Simulation summary

We ran r2SCAN+rVV10 on YDyRb2Se4 [P2/m] and found that its nearest neighbours (Dy–Se) is 2.88 Å, its nearest neighbours (Y–Se) is 2.88 Å and its nearest neighbours (Rb–Se) is 3.40 Å. When Cr2Ba3O6 [R-3c] is calculated with r2SCAN+U, the nearest neighbours (Cr–O) is 2.01 Å and the nearest neighbours (Ba–O) is 2.65 Å. We ran r2SCAN+U on WNb2NaO8 [P-1] and found that its nearest neighbours (Nb–O) is 1.88 Å, its nearest neighbours (W–O) is 1.89 Å and its nearest neighbours (Na–O) is 2.19 Å. When BaAuScTe3 [P21/m] is calculated with r2SCAN+rVV10, the nearest neighbours (Au–Te) is 2.78 Å, the nearest neighbours (Sc–Te) is 2.89 Å and the nearest neighbours (Ba–Te) is 3.45 Å. When Sc6SbAs2S3 [C2/m] is calculated with r2SCAN, the nearest neighbours (Sc–S) is 2.59 Å, the nearest neighbours (Sc–As) is 2.69 Å and the nearest neighbours (Sc–Sb) is 2.83 Å. We ran r2SCAN on WNbTa [C2/m] and found that its nearest neighbours (Nb–W) is 2.77 Å and its nearest neighbours (Ta–W) is 2.78 Å. We ran r2SCAN on IrHg2Na3O6 [C2/m] and found that its nearest neighbours (Ir–O) is 1.96 Å, its nearest neighbours (Na–O) is 2.31 Å and its nearest neighbours (Hg–O) is 2.35 Å. We ran r2SCAN on Al2Ga2GeO8 [C2/m] and found that its nearest neighbours (Al–O) is 1.75 Å, its nearest neighbours (Ge–O) is 1.84 Å and its nearest neighbours (Ga–O) is 1.91 Å. When Si2H2S3 [P-421c] is calculated with r2SCAN+rVV10, the nearest neighbours (Si–H) is 1.47 Å and the nearest neighbours (Si–S) is 2.14 Å. When Au2RbPS4 [I222] is calculated with r2SCAN+rVV10, the nearest neighbours (P–S) is 2.07 Å, the nearest neighbours (Au–S) is 2.32 Å and the nearest neighbours (Rb–S) is 3.44 Å. When Cu2CaSr3O6 [Cm] is calculated with r2SCAN+U, the nearest neighbours (Cu–O) is 1.94 Å, the nearest neighbours (Ca–O) is 2.43 Å and the nearest neighbours (Sr–O) is 2.45 Å. We ran r2SCAN+rVV10 on MgCe2K3S6 [C2/m] and found that its nearest neighbours (Mg–S) is 2.72 Å, its nearest neighbours (Ce–S) is 2.78 Å and its nearest neighbours (K–S) is 3.16 Å. When Rh4Ti3Si [Pmma] is calculated with r2SCAN, the nearest neighbours (Ti–Rh) is 2.59 Å and the nearest neighbours (Rh–Si) is 2.63 Å. When Li4NiV3P4O16 [Pm] is calculated with r2SCAN+U, the nearest neighbours (P–O) is 1.52 Å, the nearest neighbours (Ni–O) is 2.05 Å, the nearest neighbours (Li–O) is 2.07 Å and the nearest neighbours (V–O) is 2.12 Å. We ran r2SCAN on Fr2Mg3H8 [C2/m] and found that its nearest neighbours (Mg–H) is 1.92 Å and its nearest neighbours (Fr–H) is 2.86 Å. We ran r2SCAN on Ga7Au2Ca3 [R-3m] and found that its nearest neighbours (Au–Ga) is 2.65 Å, its nearest neighbours (Ga–Ga) is 2.68 Å, its nearest neighbours (Ca–Au) is 3.21 Å and its nearest neighbours (Ca–Ga) is 3.21 Å.